Calculated properties

BaAuBi [P63/mmc] by r²SCAN+rVV10 => resistivity times mean free path along worst axis 818 ×10⁻¹⁶ Ω m²
Ga2RhNiLa [P4/nmm] by r2SCAN => resistivity times mean free path along worst axis 27.8 ×10⁻¹⁶ Ω m²